{"compound": "Hf2PSe2", "space_group": "#12", "method": "rev-vdW-DF2", "density of states within about 0.4 eV of the Fermi level [states/eV per atom]": 0.283}
{"compound": "Sr2Rh4Ga3Sn", "space_group": "#115", "system": "neutral Sn_Rh (site 1 of 3), 30 atoms/cell", "method": "DFT-r2SCAN", "density of states within about 0.4 eV of the Fermi level [states/eV per atom]": 0.479}
{"compound": "Sc5Ga2Si", "space_group": "Fmmm", "system": "Nb substituting for Sc (11-fold site), 1 in 20", "method": "DFT-r2SCAN", "density of states within about 0.4 eV of the Fermi level [states/eV per atom]": 0.951}
{"compound": "CrCuAl2", "space_group": "#123", "system": "Mn_Cr, 1/8 substitution", "method": "DFT-r2SCAN", "density of states within about 0.4 eV of the Fermi level [states/eV per atom]": 0.448, "spin polarisation near the Fermi level [%]": 11.39, "largest spin moment on one atom [μB]": 3.179}
{"compound": "Sc2NO", "space_group": "R-3m", "method": "mBEEF", "density of states within about 0.4 eV of the Fermi level [states/eV per atom]": 0.259}
{"compound": "Ni6In2C", "space_group": "#123", "system": "neutral N_i, 36 atoms/cell", "method": "DFT-HSE06", "remark": "doubtful: the cell's symmetry or starting geometry may have kept it from a lower structure", "density of states within about 0.4 eV of the Fermi level [states/eV per atom]": 0.379}
{"compound": "Y3MgZnGa", "space_group": "#8", "method": "DFT-PBEsol", "density of states within about 0.4 eV of the Fermi level [states/eV per atom]": 0.772, "shear modulus (Hill average) [GPa]": 33.17, "Young's modulus (Hill average) [GPa]": 84.09, "energy of mixing from Y3Zn2Ga and Y3Mg2Ga in the P-3m1 structure [meV/atom]": -9.210, "Poisson's ratio (Hill average)": 0.268, "longitudinal speed of sound in a polycrystal [km/s]": 4.524}
{"compound": "Zr6ZnSb2", "space_group": "#157", "system": "neutral H_i, 27 atoms/cell", "method": "DFT (LDA)", "density of states within about 0.4 eV of the Fermi level [states/eV per atom]": 0.682}
{"compound": "SrCd2Ge2", "space_group": "I4/mmm", "system": "Al substituting for Ge, 1 in 10", "method": "DFT (LDA)", "density of states within about 0.4 eV of the Fermi level [states/eV per atom]": 0.321}
{"compound": "WMo2VTe8", "space_group": "Pmm2", "system": "I substituting for Te (site 3 of 4), 1 in 16", "method": "BEEF-vdW", "density of states within about 0.4 eV of the Fermi level [states/eV per atom]": 0.287, "spin polarisation near the Fermi level [%]": -14.42, "net spin moment of the cell [μB]": 0.805, "largest spin moment on one atom [μB]": 0.715}
{"compound": "MgScCu2Ga2", "space_group": "#164", "method": "DFT-PBEsol", "density of states within about 0.4 eV of the Fermi level [states/eV per atom]": 0.422}
{"compound": "anti-ThCr2Si2-type La2BiO2", "system": "Fe_Bi, doped with 20% iron", "method": "vdW-DF-cx", "density of states within about 0.4 eV of the Fermi level [states/eV per atom]": 0.382, "spin polarisation near the Fermi level [%]": -47.49, "net spin moment of the cell [μB]": 2.727, "largest spin moment on one atom [μB]": 3.220}
{"compound": "MgWPd6", "space_group": "P4/mmm", "method": "DFT-r2SCAN", "density of states within about 0.4 eV of the Fermi level [states/eV per atom]": 0.399}
{"compound": "Ca3Ag2Al7", "space_group": "#166", "system": "Cd_Ag, 1/8 substitution", "method": "DFT-HSE06", "density of states within about 0.4 eV of the Fermi level [states/eV per atom]": 0.320}
{"compound": "Sr3PtSn3", "space_group": "#2", "system": "Na_Sr (15-fold site), 1/12 substitution", "method": "DFT-HSE06", "density of states within about 0.4 eV of the Fermi level [states/eV per atom]": 0.347}
{"compound": "Hf2Ti2C3N", "space_group": "#166", "system": "neutral V_N, 32 atoms/cell", "method": "rev-vdW-DF2", "density of states within about 0.4 eV of the Fermi level [states/eV per atom]": 0.247}
{"compound": "RuCuO4", "space_group": "#30", "method": "DFT-r2SCAN", "remark": "doubtful: a missing or small moment may come from starting with too little spin, or none", "density of states within about 0.4 eV of the Fermi level [states/eV per atom]": 0.541}
{"compound": "D022 TaPd3", "space_group": "#139", "system": "Pb_Ta, 1/9 substitution", "method": "SOGGA11", "density of states within about 0.4 eV of the Fermi level [states/eV per atom]": 0.397}
{"compound": "Rh6BSn4", "space_group": "#194", "method": "DFT-HSE06", "density of states within about 0.4 eV of the Fermi level [states/eV per atom]": 0.176}
{"compound": "YB6", "space_group": "Pm-3m", "system": "Cd substituting for Y, 1 in 8", "method": "DFT-PBEsol", "density of states within about 0.4 eV of the Fermi level [states/eV per atom]": 0.131}
{"compound": "gamma′-trinickel aluminide", "space_group": "#221", "system": "In_Al, doped with 25% indium", "method": "DFT (LDA)", "density of states within about 0.4 eV of the Fermi level [states/eV per atom]": 1.115, "spin polarisation near the Fermi level [%]": -17.60, "net spin moment of the cell [μB]": 2.025, "largest spin moment on one atom [μB]": 0.184}
{"compound": "CrTiVSe4", "space_group": "#1", "system": "neutral vanadium antisite on the Ti site, 35 atoms/cell", "method": "r2SCAN+rVV10", "density of states within about 0.4 eV of the Fermi level [states/eV per atom]": 0.361, "spin polarisation near the Fermi level [%]": 84.25, "net spin moment of the cell [μB]": 36, "largest spin moment on one atom [μB]": 3.237}
{"compound": "Hf2RuSi2", "space_group": "P4/mbm", "system": "neutral Si interstitial, 30-atom cell", "method": "MVS", "density of states within about 0.4 eV of the Fermi level [states/eV per atom]": 0.346}
{"compound": "D022 tantalum trialuminide", "space_group": "#139", "system": "Ti_Al (site 1 of 2), doped with 6.67% titanium", "method": "HSE12s", "density of states within about 0.4 eV of the Fermi level [states/eV per atom]": 0.197}